We ran r2SCAN meta-GGA on trigonal magnesium orthosilicate (space group P-3m1) (+3.6% strain applied along the [11-20] axis) and found that its strain energy Es is 5.429 meV/atom and its uniaxial stress (+ tensile, − compressive) is 4.455 GPa. When HfO2 (space group Pca21) (+1.2% shear strain between [100] and [010]) is calculated with r2SCAN meta-GGA, the strain energy Es is 0.688 meV/atom and the shear component of the stress tensor is 1.648 GPa. We ran vdW-DF-C09 on alpha-silver gallium oxide (ε_biax = -3% in the (0001) plane) and found that its strain energy Es is 22.14 meV/atom and its average in-plane stress (tensile positive) is -10.37 GPa. We ran r2SCAN meta-GGA on tetragonal Ag2HgGeS4 (space group I-42m) (ε_biax = -3% in the (001) plane) and found that its strain energy Es is 7.414 meV/atom and its average in-plane stress (tensile positive) is -1.762 GPa. We ran DFT (PBEsol) on cubic BeZn3Te4 (beryllium zinc telluride) (space group P-43m) (+3% (001) biaxial strain, out-of-plane dimension fixed) and found that its strain energy Es is 15.79 meV/atom and its average in-plane stress (tensile positive) is 3.090 GPa. When stannite copper zinc germanium selenide (space group I-42m) (ε_biax = -1% in the (001) plane) is calculated with DFT-LDA, the strain energy Es is 1.187 meV/atom and the average in-plane stress (tensile positive) is -0.870 GPa. We ran vdW-DF-C09 on tetragonal Mg2ZnN2 (magnesium zinc nitride) (space group I4/mmm) (+2% strain applied along the [100] axis) and found that its strain energy Es is 3.747 meV/atom and its uniaxial stress (+ tensile, − compressive) is 4.947 GPa. When Sn2Ge5Si (space group P3m1) (-3% uniaxial strain along [0001]) is calculated with GFN1-xTB (tight binding), the strain energy Es is 7.669 meV/atom and the uniaxial stress (+ tensile, − compressive) is -3.171 GPa.